4H-SiC, cobalt interstitial defect, 4H polytype, charge +1, spin 1, about C3v symmetry, nucleus: Si with 4 C at 1.87 to 1.88 Å, 3.96 Å from the atom with the most spin, mean of 3 alike
functional: r2SCAN on HSE06 geometries
net unpaired spin inside the atomic Voronoi polyhedron: 0.018 electrons

Si, pair made of substitutional arsenic and substitutional platinum, charge 0, spin 1/2, about Cs symmetry, nucleus: Pt with 3 Si at 2.31 to 2.33 Å and 1 As at 2.43 Å, part of the defect and with the most spin
functional: hybrid DFT (HSE06)
net unpaired spin inside the atomic Voronoi polyhedron: 0.242 electrons
s-projected spin magnetization within the atom's PAW sphere: -0.001 electrons
p-orbital spin population in the atom's PAW sphere: 0.028 electrons
integrated d spin density inside the atomic PAW sphere: 0.074 electrons

monoclinic HfO2, tantalum interstitial defect, charge +2, spin 1/2, about C1 symmetry, nucleus: Hf with 7 O at 2.05 to 2.25 Å, 3.83 Å from the atom with the most spin
functional: r2SCAN on HSE06 geometries
net unpaired spin inside the atomic Voronoi polyhedron: 0.003 electrons

β-Si3N4 (space group P63/m), C on N's site next to interstitial O, charge +2, spin 1/2, on the N site with 3 Si at a mean 1.73 Å, about C1 symmetry, nucleus: Si with 4 N at 1.71 to 1.94 Å, 2.79 Å from the atom with the most spin
functional: hybrid DFT (HSE06)
net unpaired spin inside the atomic Voronoi polyhedron: 0.025 electrons
s-projected spin magnetization within the atom's PAW sphere: 0.006 electrons
p-orbital spin population in the atom's PAW sphere: 0.012 electrons
integrated d spin density inside the atomic PAW sphere: 0.002 electrons

quartz (SiO2) (space group P3_221), pair made of phosphorus incorporated on the silicon sublattice and interstitial oxygen, charge 0, spin 1/2, about C2 symmetry, nucleus: Si with 4 O at 1.61 to 1.62 Å, 3.2 Å from the atom with the most spin, mean of 2 alike
functional: r2SCAN on HSE06 geometries
net unpaired spin inside the atomic Voronoi polyhedron: -0.001 electrons

sinoite (Si2N2O), pair made of a nitrogen-on-oxygen antisite and an oxygen monovacancy, charge +2, spin 1/2, about Cs symmetry, nucleus: Si with 1 O at 1.62 Å and 3 N at 1.72 to 1.73 Å, 3.22 Å from the atom with the most spin, mean of 2 alike
functional: PBEsol on HSE06 geometries
net unpaired spin inside the atomic Voronoi polyhedron: 0.000 electrons